{"compound": "α-cristobalite SiO2(101) (4.9 single Si–OH per nm²) modified with HCl at 0.6 nm⁻²", "system": "recoil ejection of SiCl from the surface, SiCl launched as a whole with 41.5 eV along the outward normal, its Si having 3 bonds to surface O and lying 3.51 Å below the outermost atom, 1.63 nm² surface cell, T = 0 K, single trajectory", "method": "r2SCAN molecular dynamics", "peak restoring force on the SiCl group [eV/Å]": 11.57, "vertical displacement of SiCl at maximum force [Å]": 0.960, "outgoing polar angle θ_out of SiCl at the point of escape [deg]": 8, "tangential translational energy of the SiCl fragment as it breaks free of the surface [eV]": 0.30, "rovibrational kinetic energy of SiCl as it clears the surface [eV]": 0.22, "total kinetic energy of the slab atoms at the moment the SiCl comes clear [eV]": 0.97}